Calculated properties

crystal; symmetry; theory; GH [GPa]; Young's modulus (Voigt–Reuss–Hill average) [GPa]; polycrystalline Poisson's ratio ν (Hill average); longitudinal wave velocity of the polycrystalline aggregate [km/s]; polycrystalline shear wave velocity [km/s]; Debye characteristic temperature from elastic data [K]
Na3H2F; Immm; PET-MAD-S 1.6 (machine-learned potential); 25.65; 59.05; 0.151; 5.695; 3.651; 508.5